Calculated properties

Compound; System; Theory; Remark; Result
amorphous InGaZnO_x (In/Ga/Zn molar ratio 2/2/1); O atom (bonded to 3 In and 1 Ga at 1.96 to 2.31 Å), quenched structure 1, no defects; r2SCAN with semicore states; "such values missed their lab check; a learned potential made the glass"; ¹⁷O quadrupolar coupling constant C_Q -2.17 MHz
amorphous InGaZnO4 (cooled at 3 K/ps); "O atom (bonded to 1 In, 2 Ga and 1 Zn; to 1 In, 1 Ga and 1 Zn without the defect; 3.43 Å from the defect) at an O vacancy (charge +2; the missing O was bonded to 3 In; nearest metals In at 2.2 Å, In at 2.3 Å, In at 2.4 Å, Zn at 2.8 Å and Ga at 3.4 Å)"; r2SCAN; "such values missed their lab check; a learned potential made the glass; includes a lasting rearrangement of the glass"; "¹⁷O quadrupolar coupling constant C_Q 3.05 MHz; EFG asymmetry parameter η 0.73"
amorphous InGaZnO_x (In/Ga/Zn molar ratio 1/1/2); "O atom (bonded to 3 In and 1 Ga; 3.81 Å from the defect) at interstitial H (charge -1; as H on metal; nearest metals Zn at 1.7 Å, In at 1.9 Å, Zn at 2.7 Å, Ga at 2.9 Å and Zn at 3.4 Å)"; r2SCAN; "such values missed their lab check; a learned potential made the glass; usually not the lowest form at this charge; includes a lasting rearrangement of the glass; the sign means little, as η is near 1"; "¹⁷O quadrupolar coupling constant C_Q 1.57 MHz; EFG asymmetry parameter η 0.98"
amorphous InGaZnO_x (In/Ga/Zn molar ratio 5/1/3); O atom (bonded to 3 In and 1 Ga at 1.86 to 2.46 Å), quenched structure 4, no defects; r2SCAN with semicore states; "such values missed their lab check; a learned potential made the glass"; ¹⁷O quadrupolar coupling constant C_Q 3.15 MHz
amorphous In-Zn oxide (In:Zn = 2:1); O atom (bonded to 3 In and 1 Zn at 1.91 to 2.34 Å), defect-free, quenched sample 1; r2SCAN; "such values missed their lab check; a learned potential made the glass"; "¹⁷O quadrupolar coupling constant C_Q 1.71 MHz; EFG asymmetry parameter η 0.85"
amorphous InGaZnO_x (In/Ga/Zn molar ratio 1/3/2); "O atom (bonded to 3 Ga; to 3 Ga and 1 Zn without the defect; 2.71 Å from the defect) at an O vacancy holding one H (charge -1; as H on metal; the missing O was bonded to 3 Ga and 1 Zn; nearest metals Ga at 2.0 Å, Ga at 2.2 Å, Ga at 2.4 Å, Zn at 2.4 Å and Ga at 3.0 Å)"; LAK on r2SCAN geometries; "such values missed their lab check; a learned potential made the glass; it may ionize in a larger cell; metals trap two of the electrons, and in HSE06 such forms are almost never as stable as charge +1; includes a lasting rearrangement of the glass; the sign means little, as η is near 1"; ¹⁷O quadrupolar coupling constant C_Q -3.35 MHz
amorphous ternary oxide containing indium and gallium in a mole ratio of 3 to 1; "O atom (bonded to 4 In; 3.98 Å from the defect) (the higher in coupling of 2 such) at an O vacancy holding two H (charge +2; as one H on metal and a hydroxyl; the missing O was bonded to 1 In and 2 Ga; nearest metals Ga at 1.7 Å, Ga at 2.2 Å, In at 2.4 Å, In at 3.2 Å and Ga at 3.4 Å)"; HSE06 on r2SCAN geometries; "such values missed their lab check; a learned potential made the glass; includes a lasting rearrangement of the glass"; ¹⁷O quadrupolar coupling constant C_Q 3.00 MHz
amorphous InGaZnO_x (In/Ga/Zn molar ratio 10/1/1); O atom (bonded to 2 In and 2 Zn at 1.90 to 2.32 Å), quenched structure 1, no defects; r2SCAN; "such values missed their lab check; a learned potential made the glass"; "¹⁷O quadrupolar coupling constant C_Q 1.97 MHz; EFG asymmetry parameter η 0.32"
amorphous ternary oxide containing indium and zinc in a mole ratio of 5 to 1; "O atom (bonded to 4 In; 3.13 Å from the defect) at an O vacancy holding one H (charge +1; as H on metal; the missing O was bonded to 4 In and 1 Zn; nearest metals Zn at 1.9 Å, In at 2.4 Å, In at 2.6 Å, In at 2.8 Å and In at 2.8 Å)"; HSE06 on r2SCAN geometries; "such values missed their lab check; a learned potential made the glass"; ¹⁷O quadrupolar coupling constant C_Q 1.52 MHz
amorphous InGaZnO_x (In/Ga/Zn molar ratio 4/1/1); O atom (bonded to 2 In and 1 Ga at 1.89 to 2.12 Å), quenched structure 2, no defects; r2SCAN; "such values missed their lab check; a learned potential made the glass"; "¹⁷O quadrupolar coupling constant C_Q 5.26 MHz; EFG asymmetry parameter η 0.08"
amorphous InGaZnO_x (In/Ga/Zn molar ratio 1/2/1); O atom (bonded to 1 In and 2 Ga at 1.86 to 2.14 Å), quenched structure 4, no defects; r2SCAN with semicore states; "such values missed their lab check; a learned potential made the glass"; ¹⁷O quadrupolar coupling constant C_Q 6.55 MHz
amorphous InGaZnO_x (In/Ga/Zn molar ratio 1/3/6); O atom (bonded to 1 In and 2 Zn at 1.86 to 2.16 Å), quenched structure 2, no defects; HSE06 on r2SCAN geometries; "such values missed their lab check; a learned potential made the glass"; ¹⁷O quadrupolar coupling constant C_Q 3.72 MHz
amorphous ternary oxide containing gallium and zinc in a mole ratio of 1 to 1; "O atom (bonded to 1 Ga and 3 Zn; 3.50 Å from the defect) at an O vacancy (charge +2; the missing O was bonded to 1 Ga and 3 Zn; nearest metals Zn at 2.0 Å, Zn at 2.3 Å, Zn at 2.5 Å, Ga at 3.2 Å and Ga at 3.2 Å)"; r2SCAN; "such values missed their lab check; a learned potential made the glass; includes a lasting rearrangement of the glass; the sign means little, as η is near 1"; "¹⁷O quadrupolar coupling constant C_Q 1.17 MHz; EFG asymmetry parameter η 0.94"
amorphous In2O3; "O atom (bonded to 4 In; 3.86 Å from the defect) at an O vacancy holding two H (charge 0; as two H on metals; the missing O was bonded to 4 In; nearest metals In at 1.8 Å, In at 2.4 Å, In at 2.5 Å, In at 3.1 Å and In at 3.7 Å)"; r2SCAN; "such values missed their lab check; a learned potential made the glass"; "¹⁷O quadrupolar coupling constant C_Q -1.28 MHz; EFG asymmetry parameter η 0.68"
amorphous InGaZnO_x (In/Ga/Zn molar ratio 5/1/6); "O atom (bonded to 1 In and 3 Zn; 3.63 Å from the defect) at an O vacancy (charge +2; the missing O was bonded to 2 In and 2 Zn; nearest metals In at 2.5 Å, Zn at 2.6 Å, Zn at 2.6 Å, Zn at 2.6 Å and In at 2.7 Å)"; r2SCAN; "such values missed their lab check; a learned potential made the glass"; "¹⁷O quadrupolar coupling constant C_Q -2.96 MHz; EFG asymmetry parameter η 0.87"
amorphous InGaZnO_x (In/Ga/Zn molar ratio 3/1/1); "O atom (bonded to 2 In and 1 Ga; 2.93 Å from the defect) at interstitial H (charge +1; as a hydroxyl; nearest metals In at 2.6 Å, In at 2.6 Å, In at 3.0 Å, Ga at 3.2 Å and In at 3.8 Å)"; r2SCAN; "such values missed their lab check; a learned potential made the glass"; "¹⁷O quadrupolar coupling constant C_Q 5.91 MHz; EFG asymmetry parameter η 0.26"
amorphous ternary oxide containing indium and gallium in a mole ratio of 1 to 2; "O atom (bonded to 2 In and 2 Ga; 3.77 Å from the defect) at an O vacancy holding one H (charge +1; as H on metal; the missing O was bonded to 4 In; nearest metals In at 2.1 Å, In at 2.2 Å, In at 2.3 Å, Ga at 3.3 Å and In at 3.6 Å)"; LAK on r2SCAN geometries; "such values missed their lab check; a learned potential made the glass"; ¹⁷O quadrupolar coupling constant C_Q 2.81 MHz
amorphous In-Ga-Zn oxide (In:Ga:Zn = 2:1:2); O atom (bonded to 2 Ga and 1 Zn at 1.82 to 1.92 Å), defect-free, quenched sample 1; HSE06 on r2SCAN geometries; "such values missed their lab check; a learned potential made the glass"; ¹⁷O quadrupolar coupling constant C_Q 5.59 MHz
amorphous In-Ga-Zn oxide (In:Ga:Zn = 2:3:1); "O atom (bonded to 2 In and 1 Ga; 2.25 Å from the defect) at an O vacancy (charge 0; the missing O was bonded to 2 In, 1 Ga and 1 Zn; nearest metals Ga at 1.6 Å, In at 1.7 Å, Zn at 2.1 Å, In at 2.5 Å and In at 3.5 Å)"; r2SCAN; "such values missed their lab check; a learned potential made the glass"; "¹⁷O quadrupolar coupling constant C_Q 5.26 MHz; EFG asymmetry parameter η 0.47"
amorphous In-Ga-Zn oxide (In:Ga:Zn = 1:1:4); "O atom (bonded to 1 In, 1 Ga and 2 Zn; to 1 Ga and 2 Zn without the defect; 3.29 Å from the defect) at an O vacancy (charge 0; the missing O was bonded to 1 In, 1 Ga and 1 Zn; nearest metals Ga at 1.4 Å, Zn at 1.5 Å, In at 2.8 Å, Ga at 3.3 Å and Zn at 3.5 Å)"; LAK on r2SCAN geometries; "such values missed their lab check; a learned potential made the glass"; ¹⁷O quadrupolar coupling constant C_Q -3.00 MHz
amorphous ternary oxide containing indium and zinc in a mole ratio of 1 to 2; "O atom (bonded to 2 In and 2 Zn; 2.76 Å from the defect) at interstitial H (charge -1; as H on metal; nearest metals Zn at 1.6 Å, In at 2.0 Å, Zn at 2.3 Å, Zn at 2.8 Å and In at 3.3 Å)"; HSE06 on r2SCAN geometries; "such values missed their lab check; a learned potential made the glass; usually not the lowest form at this charge"; ¹⁷O quadrupolar coupling constant C_Q 2.22 MHz
amorphous InGaZnO_x (In/Ga/Zn molar ratio 3/1/2); O atom (bonded to 1 In, 1 Ga and 2 Zn at 1.94 to 2.19 Å), quenched structure 2, no defects; HSE06 on r2SCAN geometries; "such values missed their lab check; a learned potential made the glass"; ¹⁷O quadrupolar coupling constant C_Q -3.74 MHz
amorphous InGaZnO_x (In/Ga/Zn molar ratio 4/2/3); "O atom (bonded to 2 In and 1 Zn; 1.86 Å from the defect) at interstitial H (charge +1; as a hydroxyl; nearest metals Zn at 2.4 Å, Zn at 2.5 Å, Zn at 2.6 Å, In at 2.8 Å and In at 3.6 Å)"; LAK on r2SCAN geometries; "such values missed their lab check; a learned potential made the glass; includes a lasting rearrangement of the glass"; ¹⁷O quadrupolar coupling constant C_Q 3.81 MHz
amorphous ternary oxide containing indium and zinc in a mole ratio of 1 to 1; "O atom (bonded to 2 In and 2 Zn; 3.07 Å from the defect) at an O vacancy (charge 0; the missing O was bonded to 2 In and 1 Zn; nearest metals Zn at 1.7 Å, In at 1.7 Å, In at 2.1 Å, In at 3.2 Å and In at 3.4 Å)"; LAK on r2SCAN geometries; "such values missed their lab check; a learned potential made the glass"; ¹⁷O quadrupolar coupling constant C_Q -2.08 MHz